Calculated properties

| crystal | symmetry | theory | E_form [eV atom⁻¹] |
|---|---|---|---|
| Sr2MnPdO6 | R-3m | r2SCAN+U | -2.1 |
| VMn2Fe | F-43m | r2SCAN meta-GGA | 0.0 |
| YCuGa6 | P4/mmm | r2SCAN meta-GGA | -0.3 |
| VCrCo | P4/nmm | r2SCAN meta-GGA | 0.0 |
| La6Sb3TeSe2 | C2/m | r2SCAN+rVV10 | -1.8 |
| CdSnSbAs | I2_12_12_1 | r2SCAN+rVV10 | -0.1 |
| CePd2Sn2 | P2_1/m | r2SCAN meta-GGA | -0.8 |
| Sc3Ni2RuGa3 | P-62m | r2SCAN meta-GGA | -0.6 |
| MgFe4Al8 | I4/mmm | r2SCAN meta-GGA | -0.2 |
| Hf2Ir2Al | Immm | r2SCAN meta-GGA | -0.9 |
| C14H14BrF3O2 | P-1 | r2SCAN+rVV10 | -0.4 |
| ScCu2Zn9 | P6/mmm | r2SCAN meta-GGA | -0.1 |
| GdInTe2 | R-3m | r2SCAN+rVV10 | -1.1 |
| Sr2Co(CO3)F5 | P2_1/c | r2SCAN+U | -2.9 |
| AgBi2S3F | P21/m | r2SCAN meta-GGA | -0.7 |
| ScZr2Te4 | C2/m | r2SCAN+rVV10 | -1.2 |
| CaYRhGe2 | C2/m | r2SCAN meta-GGA | -0.9 |
| LaY14Zr | P4/mmm | r2SCAN meta-GGA | 0.1 |
| Al6Ge5 | R-3c | r2SCAN meta-GGA | 0.0 |
| BaCuP2 | P2/m | r2SCAN meta-GGA | -0.7 |
| AsTe | P-1 | r2SCAN+rVV10 | 0.1 |
| Hg3RuF6 | P-31m | r2SCAN meta-GGA | -1.5 |
| BaFeAsF | P4/nmm | r2SCAN meta-GGA | -2.0 |
| YRh6Zn5 | Immm | r2SCAN meta-GGA | -0.5 |
| In2TiF8 | C2/m | r2SCAN+U+rVV10 | -2.9 |
| La3ZnN | Pnma | r2SCAN+rVV10 | -0.8 |
| Sr3Rh2Pd2As4 | P-3m1 | r2SCAN meta-GGA | -0.9 |
| Mn5NiRh4 | P4/mmm | r2SCAN meta-GGA | -0.4 |
| La3Ni2Sn2 | Immm | r2SCAN meta-GGA | -0.6 |
| Y4ZnN2S | P-6m2 | r2SCAN meta-GGA | -1.5 |
| TaNbPt14 | P4/mmm | r2SCAN meta-GGA | -0.4 |
| CsNa2CrH6 | Pnnm | r2SCAN meta-GGA | -0.2 |